crystal	space group	case	lab value	theory	remark	result
orthorhombic AgBiSCl$_2$	Cmcm	-	-	optB86b-vdW	-	net magnetization 0.00 Bohr magnetons per atom
La6Pd13Zn4	Im-3m	-	-	r²SCAN	-	elongation of the Wulff shape 1; Wulff shape flatness 1; average surface energy γ$_{avg}$ of the Wulff particle 1.212 J/m²; 5 nm particle formation energy -0.640 eV/atom; equilibrium morphology sphericity 0.98
Ba24Zr5WO36	P-3	-	-	r²SCAN	-	calculated bandgap 0.48 eV
tetragonal Ca$_4$In$_2$O	I4$_1$/amd	(1 0 1) facet	-	r²SCAN+rVV10	-	vacuum work function 2.77 eV
orthorhombic CaTi$_2$SnO$_6$	Amm2	-	-	derived from a search for surface states (r²SCAN)	may differ on a face or cut of like energy	semi-local surface gap normalised to the bulk value, E$_g$,surf/E$_g$,bulk 100 %
tetragonal TiAg$_3$	P4/nmm	-	-	r²SCAN	-	lowest E$_f$ (antisite pair) 1.61 eV
layered perovskite Ca$_3$Ti$_2$O$_7$	-	-	-	PBEsol	-	net magnetization 0.00 Bohr magnetons per atom
monoclinic Dy$_2$O$_3$	-	-	Dy2O3 (Ia-3): band gap 4.8 eV	r²SCAN	4f levels left out	calculated bandgap 4.56 eV